With r²SCAN, we obtain for Hf3SnN (Cmcm) a magnetic moment per atom of 0.00 Bohr magnetons per atom.